1. initially bare amorphous HfO2, then with 0.8 HF per nm² added, recoil ejection of HfF from the surface, HfF launched as a whole along the outward normal, its Hf having 5 bonds to surface O and lying 2.00 Å below the outermost atom, 1.19 nm² surface cell, T = 0 K: DFT (r2SCAN) (remark: not checked against measurements; a learned potential made the glass) ΔE for removal of neutral HfF to infinity (all atoms frozen) 19.28 eV
2. p(2×2)-reconstructed Si(100) slab (initially adsorbate-free, tilted dimers) with Br added at a surface density of 10.2 nm⁻², recoil ejection of SiBr3 from the surface, SiBr3 with 1 Si-Si bond to the surface given a translational kick straight out along the normal, its Si starting 1.15 Å under the highest atom, in a 1.18 nm² cell at 0 K: RPBE on r2SCAN geometries (remark: the same calculation in r2SCAN missed its lab check on differences between elements' cohesive energies) ΔE for removal of neutral SiBr3 to infinity (all atoms frozen) 1.52 eV